Computed values

At the r²SCAN level, a Ge atom occupying a C lattice site (Ge$_{\mathrm{C}}$) in 4H-SiC (P6$_3$mc, hexagonal) (2b site, CN = 4 (Si), d$_{avg}$ = 1.88 Å) shows a germanium Bader net charge at a total defect charge of +1 of -1.85 e and a germanium Bader net charge at a total defect charge of 0 of -2.22 e.

At the harmonic transition-state theory on optB88-vdW//rev-vdW-DF2 level, the dissociation of adsorbed SiI$_2$N(CH$_3$)$_2$ into adsorbed N(CH$_3$)$_2$ and SiI$_2$ on the Si-terminated NbSi$_2$(10$\bar{1}$2) surface (remark: the same calculation in rev-vdW-DF2 missed its lab check on barriers) shows a log10(k$_1$/s⁻¹), forward step, T = 200 °C of 7.8, a log10(k$_1$/s⁻¹), forward step, T = 300 °C of 8.8 and a log10(k$_1$/s⁻¹), forward step, T = 400 °C of 9.4.